r2SCAN-D4/SMD//B3LYP-D4 predicts that the cleavage of the Si–Br bond in SiH2(SiH3)–Br (a cluster model of halogen-etched silicon) by HF in aqueous solution (with 3 extra explicit water molecules and 1 M etchant, via an associative route) (remark: this method missed its lab check; rough, as its top isn't a saddle) has a log10 k (Eyring, per bond, k in s⁻¹, 25 °C, 1 M etchant) of 7.5.

optB88-vdW//rev-vdW-DF2 gives Ir(EtCp)(chd) adsorbed on Ir(211) precovered with 5.5 H per nm² (1.82 nm² cell, chd: 1,3-cyclohexadiene) (remark: the same calculation in rev-vdW-DF2 missed its lab check on clean surfaces; an adsorbate's ring lies on the surface, and has nearly left its metal) an adsorption energy ΔE_ads (exothermic negative) of -3.42 eV and an adsorption energy relative to that on the clean surface (positive = destabilized) of 1.42 eV.

r2SCAN+rVV10 on rev-vdW-DF2 geometries gives an ordered monolayer of the phosphonic acid C12H27O3P (R-PO(OH)2 → RPO3H* + ½ H2, R = dodecyl) on clean Ru(0001) single-crystal surface (packing density 3.17 molecules/nm², 1 per supercell) (remark: not checked against measurements) an energy change per molecule on reaction of the gas with the uncoated surface (negative if energy is released) of -3.16 eV and a work function Φ of the uncoated substrate of 5.17 eV.

RPBE//rev-vdW-DF2 gives the dissociation of adsorbed N2H4 to adsorbed NH2NH and H on Rh(211) with 1.7 preadsorbed acetylacetonate ligands per nm² (1.78 nm² cell, acac: acetylacetonate) (remark: any barrier to entering the layer is left out) a transition-state energy referenced to the vapour-phase reactant of 0.13 eV.

PBEsol on rescaled r2SCAN geometries gives a freestanding 1.12 nm (101) film of CuAl2 in I4/mcm (18 atomic layers, Al termination top and bottom, bulk-truncated d12(Al–Cu) = 0.34 Å, ordered O adatoms (4.3 nm⁻²) on the top face only, 300 K, I ∥ [1-1-1]) (remark: not checked against measurements) a Sharvin conductance per unit width with EF shifted by -0.2 eV of 6.83 G₀/nm, a Sharvin conductance per unit width with EF shifted by -0.1 eV of 6.78 G₀/nm, a Sharvin conductance per unit width with EF shifted by +0.1 eV of 6.88 G₀/nm and a Sharvin conductance per unit width with EF shifted by +0.2 eV of 6.30 G₀/nm.

r²SCAN gives Pt on Zr's site in monoclinic ZrO2 in P21/c (net spin 1 μB at charge -3 and 0 μB at charge -4, in a metastable form at charge -4) (remark: one charge is never the lowest (negative U); it has rearranged away from the named sites; this method missed its lab check) a trap level Et − Ev (−3/−4) of 3.78 eV and a trap depth Ec − Et (−3/−4) of 0.37 eV.

DD-r2SCAN gives antisite Al on the As sublattice in AlAs (N↑ − N↓ equivalent to 2 μB at q = 0 and 1 μB at q = -1) a ΔQ in the one-dimensional configuration coordinate diagram (0/-1) of 2.72 amu^½ Å and a largest shift in atomic position between the relaxed 0 and -1 charge states of 0.20 Å.

harmonic transition-state theory on RPBE//rev-vdW-DF2 predicts that I-precovered Mo(321) (6.3 × 10¹⁴ I cm⁻²): H2* → 2 H* (slab cell with a surface area of 1.11 nm²) (remark: getting through the layer probably has a higher barrier; the saddle is mainly another motion than the bond's breaking) has a log10 of the reverse reaction rate per site in s⁻¹ at unit coverages and 300 °C of 3.0 and a log10 γ (reaction probability per gas-phase collision with the surface, no blocking by the layer, 300 °C) of -4.5.

a mean-field microkinetic model on optB88-vdW//rev-vdW-DF2 (worse than guessing on published processes) gives thermal ALD of TiSi2 on Si/Ti-terminated C54-TiSi2(131) (axes a < b < c) from Ti(N(CH3)2)4, then Si2H6 (doses: 10 Pa for 2 s then 100 Pa for 10 s, with 5 s purges) (remark: this model missed its lab check; the model has no sink for the precursor's carbon, so any that stays limits growth; saturation is unsure, as dense layers rebuild the surface; no growth of TiSi2, with solid SiC favoured; that may be false, as this functional puts deposition too far uphill) a net Si atom uptake per ALD cycle at 100 °C of 0.00 atoms/nm² and a net Ti atom uptake per ALD cycle at 100 °C of 0.00 atoms/nm².

HSE06 gives a complex of Al incorporated on the Si sublattice and antisite O on the N sublattice in sinoite (Si2N2O) (charge -1, spin 1/2, about C1 symmetry, nucleus: Si with 1 O at 1.62 Å and 2 N at 1.74 to 1.75 Å, with the most spin) (remark: this charge is never the stable one; the isotropic part lacks core polarization) an isotropic part of the ²⁹Si hyperfine tensor of -917 MHz and an axial component b of the ²⁹Si hyperfine tensor (A∥ = a + 2b) of -59.6 MHz.

TASK on r2SCAN+rVV10 geometries gives Cl-doped HfS2 (P3̅m1), 1.04% Cl_S, 3.1×10²⁰ cm⁻³ (layered crystal in bulk form, neutral dopant superlattice, r2SCAN+rVV10 cell parameters of the undoped host, SOC excluded) (remark: not checked against measurements) a rigid-band Fermi level above the CBM of the pristine host at the same electron density of 0.074 eV and an electronic density of states at EF from the undoped band structure, rigidly filled with the same number of conduction electrons of 6.8e+21 per eV per cm³.

RPBE//r2SCAN+rVV10 predicts that the etch step (*N)2Si(OH)2 + H2O(g) + H2O(g) → (*N)Si(OH)3 + *NH + H2O(g) (H2O breaking the Si-N back bond, with a second H2O as the proton's relay; once the site has reacted with 1 H2O) on a-Si3N4 surface model with 4.3 NH2 sites and 4.3 NH sites per nm² (at the Si atom initially bonded to two O (1.65, 1.66 Å) and two N (1.74, 1.74 Å), 1.74 Å bond cleaved, 1.16 nm² surface cell) (remark: r2SCAN+rVV10 missed its lab check on barriers; its edge-sharing tetrahedra may be unusually reactive; one patch of a glass that a learned potential made; one site of one small amorphous model; the surface is metastable, as it has a lower form) has an activation barrier relative to the adsorbed reactants of 1.34 eV, a ΔETS vs. isolated reactants of 1.01 eV and a reverse barrier from the adsorbed products of 0.88 eV.

LAK on r2SCAN geometries predicts that BAs (F-43m) with Ge on 6.25% of the B sites (2.3×10²¹ cm⁻³) (periodic array of neutral dopants, at the undoped r2SCAN lattice, no spin-orbit coupling) (remark: not checked against measurements) has a VBM energy of the doped crystal relative to the pristine VBM, after alignment at the host cores of -0.052 eV, a spectral weight retained by the valence band edge of 98 %, a Ge contribution to the valence band maximum of 4.2 %, an energy shift of the bottom of the conduction band on doping, with the cores of the host atoms lined up of -0.217 eV, an unfolded weight at the conduction band edge Ec of 94 % and a fraction of the conduction band edge state on germanium of 9.1 %.

ωB97X-D3(BJ) gives gaseous MnCp(CO)2(N2) (name: dicarbonyl(cyclopentadienyl)(dinitrogen)manganese) a zero-point energy of 3.060 eV.

r²SCAN gives Mn diffusion along the Σ5 (001) twist GB in fcc Cu (remark: this method missed its lab check) an activation energy Q for diffusion parallel to [310], incl. any defect formation of 0.91 eV.

rev-vdW-DF2 on r2SCAN+rVV10 geometries gives the reaction B-N + CH3OH → B-OCH3 + H-N of one molecule with one B-N bond in H-containing amorphous SiBCN (8 at.% H, simulated as Si28B24N54C8H10) (one scissile bond of 1.45 Å picked for a low-energy TS, attacked B centre bearing 3 N, departing N bearing 1 H and 2 B at 104° and 118° to the scissile bond) (remark: the same calculation in r2SCAN+rVV10 missed its lab check on reaction energies; the glass is a bond-switching model; this glass's gap and easiest reactions may be those of defects; the attacked bond doesn't fully break) a ΔEr with respect to the isolated gas molecule and the empty glass host (exothermic if < 0) of -2.12 eV.

PBEsol ΔSCF on r2SCAN+rVV10 geometries gives a Cl atom (bonded to Ge of the surface) of reacted Cl2 (split into Cl (on Ge) and Cl (on Si)) on (100) surface of Si0.5Ge0.5 with each dimer capped by OH at silicon and H at germanium, the groups alternating sides along the row (θ = 0.82 nm⁻²) (remark: one random arrangement of the alloy; other products may be lower) a BE(Cl 2p3/2) relative to E_vac of the surface prior to adsorption (single-line experimental calibration) of 203.22 eV.

r2SCAN on r2SCAN+rVV10 geometries predicts that a C atom (bonded to 3 H and C; one of 3 alike) of intact adsorbed tBuNH2 on bare NiSi(010), in the setting Pnma, whose b is the shortest axis (coverage 0.89 per nm²) (remark: the thin slab distorts; the surface is metastable, as it has a lower form) has a Bader effective charge of carbon in the ground state of 0.03 e, a final-state partial charge on C from Bader analysis, including the charge of the core hole of -1.11 e, an adsorbate's uptake of Bader electrons in response to core ionisation (overstates the charge transfer) of 0.34 and an initial-state ΔBE(C 1s) range across like atoms (max − min) of 0.24 eV.

HSE06 ΔSCF on r2SCAN+rVV10 geometries predicts that a Cl atom (in Cl3Zr; bonded to Zr; one of 3 alike) of reacted ZrCl4 (split into Cl3Zr (on O) and Cl (with no bond to the surface)) on Si(111) with a full monolayer of OH in on-top sites (θ = 0.87 nm⁻²) (remark: its lab check passed, but had no case like this; an idealized termination; other products may be lower) has a BE(Cl 2p3/2) relative to E_vac of the surface prior to adsorption (single-line experimental calibration) of 203.15 eV.

HSE06-D3(BJ)//r2SCAN+rVV10 with a ωB97M-V cluster correction predicts that the etch step (*O)2Si(OH)2 + H2O(g) + H2O(g) → (*O)Si(OH)3 + *OH + H2O(g) (H2O breaking the Si-O back bond, with a second H2O as the proton's relay; once the site has reacted with 1 H2O) on (10-10) α-quartz SiO2 bearing 7.6 vicinal OH groups per nm² (A_cell = 1.31 nm²) (remark: not checked against measurements; a better way to the gas may need less) has a desorption energy E_des of the volatile product of 0.43 eV.

DD-PBE0 on HSE06 geometries gives a complex of Ca incorporated on the Al sublattice and Si incorporated on the Al sublattice in AlN (charge +1, spin 1/2, about C1 symmetry, nucleus: Al with 4 N at 1.86 to 1.94 Å, 1.94 Å from the atom with the most spin) (remark: the isotropic part lacks core polarization) an a_iso(²⁷Al) of -21.4 MHz and an axial part b of the aluminum-27 hyperfine interaction (A∥ = A_iso + 2b) of 0.95 MHz.

PBEsol predicts that Mn substituting for Co at the coincidence interface of B20 CoSi(001) with Ti-terminated TiN(111) (one solute atom per 1.15 nm², matched at 6:15 surface cells, rotated by 0°, TiN strained by 1.5% and -2.4%) (remark: not checked against measurements; an idealized interface, with no sites tried inside the TiN; the interface was relaxed in a higher electronic state) has a solute segregation energy to the energetically preferred site from a substitutional site in bulk CoSi (negative if bound) of -0.20 eV.

DD-PBE0 on HSE06 geometries predicts that Hg incorporated on the Hf sublattice in monoclinic HfO2 in P2_1/c (q = -3, S = 1/2, approximately C1 symmetry) (remark: this charge is never the stable one) has a net spin magnetization summed over all Hf sites of 0.09 electrons, a net spin magnetization summed over all Hg sites of 0.45 electrons and a net spin magnetization summed over all O sites of 0.46 electrons.

r²SCAN gives an O atom (bonded to 4 Zn; 3.25 Å from the defect) at an O vacancy (charge 0; the missing O was bonded to 1 Ga and 3 Zn; nearest metals Ga at 1.5 Å, Zn at 1.6 Å, Zn at 2.7 Å, Zn at 2.8 Å and Zn at 3.1 Å) in amorphous Ga-Zn mixed oxide with a molar Ga-to-Zn ratio of 1:5 (remark: such values missed their lab check; a learned potential made the glass) an electric quadrupole coupling constant C_Q of the O-17 nucleus of 1.02 MHz and a ηQ of 0.50.